the transition state of the gas-phase reaction MoO2(acac)2 + SiH(NH2)3 → MoH(O)2(acac) + Si(NH2)3(OC(CH3)(CHC(O)(CH3))) (singlet path; second reactant: a molecular model of a hydride on nitride; surface modeled: silicon nitride; acac: acetylacetonate) was studied in ωB97X-V, where its breaking Mo–O bond length equals 2.23 Å, its breaking-bond Mo-O MBO equals 0.30, its breaking Si–H bond length equals 1.71 Å, its breaking-bond Si-H MBO equals 0.36, its forming Mo–H bond length equals 1.79 Å and its MBO(Mo···H) for the bond being formed equals 0.57.

Within ωB97X-D3(BJ), the gas-phase reaction Mo(N(CH3)2)4 + C6H5OH → Mo(OC6H5)(N(CH3)2)3 + HN(CH3)2 (second reactant: a molecular model of a phenolic hydroxyl; surface modeled: an oxidised carbon mask, or a resist) is found to have a r_Mo–O (new bond in product 1) of 1.93 Å, a Mo–O Mayer bond order in the first product (new bond) of 0.78, a Hirshfeld atomic charge of molybdenum in product 1 of 0.67 e, a new H–N bond length in the second product of 1.01 Å and a H–N Mayer bond order in the second product (new bond) of 0.98.